Simulation summary

Formula  Space group  System  Theory  Remark  Result
Pt₂Sn₃  P6₃/mmc, #194  Al_Sn center (10-fold site), 16.7% Al  r²SCAN+rVV10  -  average DOS within approximately ±0.4 eV of the Fermi level 0.279 states/eV per atom
Ti₄NbRu₅  P4/mmm, #123  (110)-oriented surface, 6.5 Å film  r2SCAN  -  average DOS within approximately ±0.2 eV of the Fermi level 0.727 states/eV per atom
VWSn  I4/mmm, #139  (101)-oriented surface, 6.2 Å film  HISS  -  electron work function 3.83 eV
L21 Co₂FeSi  -  In_Fe center, 1 in 8  r2SCAN  -  ΔE_sub 2.06 eV
MgVO₃  Cmcm, #63  (110)-oriented surface, 14.0 Å film  r2SCAN  -  ionization potential (IP) 4.47 eV
Sc₄CoCu₃  P4/mmm, #123  Au_Cu center (site 1 of 2), 1 in 12  PBEsol  -  average DOS within approximately ±0.4 eV of the Fermi level 0.779 states/eV per atom; spin polarization near E_F -0.86 %; maximum atom-resolved spin moment 0.535 μ_B
TaTi₄Pt₃  Cmmm, #65  -  MACE-MPA-0 (machine-learned potential)  doubtful: it relaxed to a cell whose proportions differ from the given one's by over 8%  formation energy per atom -0.69 eV/atom
VWRu  P4/nmm  -  HSE06  -  calculated band gap 0.00 eV
Pt₅B₂  C2/c, #15  (110)-oriented surface, 9.0 Å film  r²SCAN+SOC  -  average DOS within approximately ±0.2 eV of the Fermi level 0.389 states/eV per atom
In₂Ga₂AlAs₅  I4̄m2, #119  neutral v_Ga center, 30-atom cell  r2SCAN  -  average outward movement of the atoms coordinating the defect site -0.159 Å; greatest distance moved by any host atom 0.268 Å
MgZnSe₂  Pmn2₁, #31  (100)-oriented surface, 8.2 Å film  vdW-DF-cx  -  specific surface energy 0.59 J m-2
Mg₈In₃  C2/m, #12  (100)-oriented surface, 4.8 Å film  TM  -  electron work function 3.68 eV
Sc₄AgAl₃  Pmmm, #47  neutral v_Al center (site 1 of 2), 32-atom cell, from the pure elements  r²SCAN+SOC  doubtful: it includes the strain energy of another functional's geometry  formation enthalpy 1.66 eV
Mg₃N₂  R3̄c, #167  -  HSE06  -  mean atomic volume 11.9 A^3/atom
NbPd₂Al₃  P4/mmm, #123  -  LDA  -  average DOS within approximately ±0.2 eV of the Fermi level 0.333 states/eV per atom
NbCo  P2/m, #10  -  GAM  -  average DOS within approximately ±0.4 eV of the Fermi level 1.194 states/eV per atom
Sc6Ga2N  Fm-3m  (111) surface, 20.1 Å film  PBEsol  -  average DOS within approximately ±0.2 eV of the Fermi level 0.941 states/eV per atom
PtAl4Ge  P4/mmm  (101) surface, 10.3 Å film  LDA  -  average DOS within approximately ±0.2 eV of the Fermi level 0.210 states/eV per atom
Na₂SrO₂  P3̄m1, #164  (112̄0)-oriented surface, 5.6 Å film  r2SCAN  -  electron affinity 1.64 eV
Zr₂Ru₃NiSi₂Ge  Amm2, #38  -  HSE06  -  average DOS within approximately ±0.4 eV of the Fermi level 0.420 states/eV per atom
Ca₂Ti₂SO₅  Fmm2, #42  -  PBEsol  -  formation energy per atom -2.95 eV/atom
CuCd₂InS₄  Fmm2, #42  -  PBEsol  -  E_onset (α = 10 μm⁻¹) 1.923 eV; reflectivity at 589 nm 29.51 %; refractive index at a wavelength of 589 nm 3.153; imaginary part of the refractive index at 589 nm 0.804; refractive index at a wavelength of 193 nm 2.136; imaginary part of the refractive index at 193 nm 1.994
Sc₅Co₂Ag  Fmmm, #69  neutral v_Ag center, 32-atom cell  TASK  -  average DOS within approximately ±0.4 eV of the Fermi level 0.865 states/eV per atom
Sc4GeN3  P63/mmc  -  GAM  doubtful: it includes the strain energy of another functional's geometry  formation energy per atom -1.09 eV/atom